HSE06 + transition-state theory with r2SCAN prefactors gives an O vacancy occupied by a single H atom in amorphous In-Sn-Zn-O (In:Sn:Zn = 3:1:2) (averaged across sites) (remark: a learned potential made the glass; not checked against measurements; in r2SCAN it would probably ionise first at some sites) a log10 hopping rate [s⁻¹], metal-bound H to OH, lowest-Ea hop, charge state +1, 100 °C of -1.5 and a log10 hopping rate [s⁻¹], metal-bound H to OH, lowest-Ea hop, charge state +1, 250 °C of 2.7.
r2SCAN + transition-state theory gives the fluorine-on-oxygen substitutional defect in amorphous indium-gallium-zinc oxide (In:Ga:Zn molar ratio of 4:1:1) (averaged across sites) (remark: a learned potential made the glass; not checked against measurements; a lower hop is often missed; one hop doesn't show how mobile it is) a log10 of the F hopping rate in s⁻¹ over the lowest barrier, charge state +1, at 100 °C of -8.6, a log10 of the F hopping rate in s⁻¹ over the lowest barrier, charge state +1, at 250 °C of -2.3 and a log10 of the F hopping rate in s⁻¹ over the lowest barrier, charge state +1, at 400 °C of 1.1.
HSE06 + transition-state theory with r2SCAN prefactors predicts that an O vacancy holding one H in amorphous In-Si oxide (In:Si = 5:1) (mean over sites) (remark: a learned potential made the glass; not checked against measurements; in r2SCAN it would probably ionise first at some sites) has a log10 of the jump rate in Hz at 100 °C, lowest-barrier H hop between metal neighbours, charge state +1 of -4.9, a log10 of the jump rate in Hz at 250 °C, lowest-barrier H hop between metal neighbours, charge state +1 of 0.3 and a log10 of the jump rate in Hz at 400 °C, lowest-barrier H hop between metal neighbours, charge state +1 of 3.2.
HSE06 (relaxed in HSE06) + transition-state theory with r2SCAN prefactors gives F at an interstitial site in amorphous In-Ga-Zn oxide (In:Ga:Zn = 1:2:1 at. ratio) (averaged across sites) (remark: a learned potential made the glass; not checked against measurements; a lower hop is often missed; one hop doesn't show how mobile it is) a log10 of the F hopping rate in s⁻¹ over the lowest barrier, charge state -1, at 100 °C of 0.4, a log10 of the F hopping rate in s⁻¹ over the lowest barrier, charge state -1, at 250 °C of 3.9 and a log10 of the F hopping rate in s⁻¹ over the lowest barrier, charge state -1, at 400 °C of 5.9.
r2SCAN + transition-state theory gives interstitial H in amorphous In-Ga-Sn-Zn oxide (In:Ga:Sn:Zn = 2:1:1:2) (mean over sites) (remark: a learned potential made the glass; not checked against measurements; in r2SCAN it would probably ionise first at some sites) a log10 of the jump rate in Hz at 100 °C, lowest-barrier H hop between metal neighbours, charge state -1 of 0.8, a log10 of the jump rate in Hz at 250 °C, lowest-barrier H hop between metal neighbours, charge state -1 of 4.4 and a log10 of the jump rate in Hz at 400 °C, lowest-barrier H hop between metal neighbours, charge state -1 of 6.4.
HSE06 + transition-state theory with r2SCAN prefactors gives interstitial hydrogen in amorphous tin zinc oxide (Sn:Zn = 1:2) (averaged across sites) (remark: a learned potential made the glass; not checked against measurements; in r2SCAN it would probably ionise first at some sites) a log10 of the jump rate in Hz at 100 °C, lowest-barrier H hop between metal neighbours, charge state -1 of 0.2, a log10 of the jump rate in Hz at 250 °C, lowest-barrier H hop between metal neighbours, charge state -1 of 3.9 and a log10 of the jump rate in Hz at 400 °C, lowest-barrier H hop between metal neighbours, charge state -1 of 6.0.
HISS + transition-state theory with r2SCAN prefactors predicts that an interstitial N2 molecule in amorphous In-Ga oxide (In:Ga = 1:1) (mean over sites beside voids) (remark: a learned potential made the glass; not checked against measurements; a lower hop is often missed; one hop doesn't show how mobile it is) has a log10 of the hop frequency (s⁻¹) of N2 over its lowest migration barrier at 100 °C, q = 0 of -16.6, a log10 of the hop frequency (s⁻¹) of N2 over its lowest migration barrier at 250 °C, q = 0 of -8.2 and a log10 of the hop frequency (s⁻¹) of N2 over its lowest migration barrier at 400 °C, q = 0 of -3.6.
HSE06 (relaxed in HSE06) + transition-state theory with r2SCAN prefactors gives interstitial hydrogen in amorphous indium tin oxide (In:Sn = 5:1) (averaged across sites) (remark: a learned potential made the glass; not checked against measurements) a log10 of the proton hop rate (s⁻¹) to another O, lowest-barrier hop, charge state +1, 100 °C of 5.5, a log10 of the proton hop rate (s⁻¹) to another O, lowest-barrier hop, charge state +1, 250 °C of 7.6 and a log10 of the proton hop rate (s⁻¹) to another O, lowest-barrier hop, charge state +1, 400 °C of 8.7.
HSE06 + transition-state theory with r2SCAN prefactors gives interstitial chlorine in amorphous gallium zinc oxide (Ga:Zn = 5:1) (averaged across sites) (remark: a learned potential made the glass; not checked against measurements; a lower hop is often missed; one hop doesn't show how mobile it is) a log10 of the Cl hopping rate in s⁻¹ over the lowest barrier, charge state -1, at 100 °C of -3.3, a log10 of the Cl hopping rate in s⁻¹ over the lowest barrier, charge state -1, at 250 °C of 1.4 and a log10 of the Cl hopping rate in s⁻¹ over the lowest barrier, charge state -1, at 400 °C of 4.1.
HSE06 + transition-state theory with r2SCAN prefactors predicts that interstitial H in amorphous In2O3 (in cells of 150 atoms) (mean over sites) (remark: a learned potential made the glass; not checked against measurements) has a log10 of the proton hop rate (s⁻¹) to another O, lowest-barrier hop, charge state +1, 100 °C of 3.8, a log10 of the proton hop rate (s⁻¹) to another O, lowest-barrier hop, charge state +1, 250 °C of 6.4 and a log10 of the proton hop rate (s⁻¹) to another O, lowest-barrier hop, charge state +1, 400 °C of 7.9.
HISS + transition-state theory with r2SCAN prefactors gives O at an interstitial site in amorphous In-Ga-Zn oxide (In:Ga:Zn = 2:1:1 at. ratio) (averaged across sites) (remark: a learned potential made the glass; not checked against measurements; it may sooner change its charge at most sites; a lower hop is often missed; leaves out hops that are too fast for the theory, which lowers the mean) a log₁₀ of the minimum-barrier hop rate (per s) of the spare O²⁻ ion, charge -2, at 400 °C of 5.5.
HSE06 (relaxed in HSE06) + transition-state theory with r2SCAN prefactors predicts that H at an interstitial site in amorphous In-Ga-Sn oxide (In:Ga:Sn = 4:1:1 at. ratio) (averaged across sites) (remark: a learned potential made the glass; not checked against measurements) has a log10 of the proton hop rate (s⁻¹) to another O, lowest-barrier hop, charge state +1, 100 °C of 3.3, a log10 of the proton hop rate (s⁻¹) to another O, lowest-barrier hop, charge state +1, 250 °C of 6.1 and a log10 of the proton hop rate (s⁻¹) to another O, lowest-barrier hop, charge state +1, 400 °C of 7.7.
r2SCAN + transition-state theory gives O at an interstitial site in amorphous In-Ga-Zn oxide (In:Ga:Zn = 1:4:1 at. ratio) (averaged across sites) (remark: a learned potential made the glass; not checked against measurements; it may sooner change its charge at most sites; a lower hop is often missed) a log10 Γ for the lowest-barrier hop of the O–O bond onto a different pair of O, Γ in s⁻¹, q = 0, 100 °C of -0.8, a log10 Γ for the lowest-barrier hop of the O–O bond onto a different pair of O, Γ in s⁻¹, q = 0, 250 °C of 3.1 and a log10 Γ for the lowest-barrier hop of the O–O bond onto a different pair of O, Γ in s⁻¹, q = 0, 400 °C of 5.3.
r2SCAN + transition-state theory gives an O vacancy in amorphous Al-Sn-Zn oxide (Al:Sn:Zn = 1:2:4) (mean over sites) (remark: a learned potential made the glass; not checked against measurements) a log10(k/s⁻¹) for the lowest-barrier vacancy jump at 100 °C, q = +2 of 4.9, a log10(k/s⁻¹) for the lowest-barrier vacancy jump at 250 °C, q = +2 of 7.2 and a log10(k/s⁻¹) for the lowest-barrier vacancy jump at 400 °C, q = +2 of 8.5.
r2SCAN + transition-state theory predicts that fluorine incorporated in place of oxygen in an amorphous Ga-Zn-O network (Ga-to-Zn ratio of 1 to 1) (averaged across sites) (remark: a learned potential made the glass; not checked against measurements; a lower hop is often missed; one hop doesn't show how mobile it is) has a log10 of the F hopping rate in s⁻¹ over the lowest barrier, charge state +1, at 100 °C of -7.1, a log10 of the F hopping rate in s⁻¹ over the lowest barrier, charge state +1, at 250 °C of -1.3 and a log10 of the F hopping rate in s⁻¹ over the lowest barrier, charge state +1, at 400 °C of 1.9.
DD-PBE0 + transition-state theory with r2SCAN prefactors gives F at an interstitial site in amorphous In-Ga-Zn oxide (In:Ga:Zn = 3:2:1 at. ratio) (averaged across sites) (remark: a learned potential made the glass; not checked against measurements; a lower hop is often missed; one hop doesn't show how mobile it is) a log10 of the F hopping rate in s⁻¹ over the lowest barrier, charge state -1, at 100 °C of -0.3, a log10 of the F hopping rate in s⁻¹ over the lowest barrier, charge state -1, at 250 °C of 3.5 and a log10 of the F hopping rate in s⁻¹ over the lowest barrier, charge state -1, at 400 °C of 5.6.